1. NbTiO4 in Cmmm, (100) surface, 9.9 Å thick: GGA-PBE electronic density of states near the Fermi level (within about 0.2 eV) 0.421 states/eV per atom
2. theta-CuGa2 in P4/mmm: LDA electronic density of states near the Fermi level (within about 0.4 eV) 0.253 states/eV per atom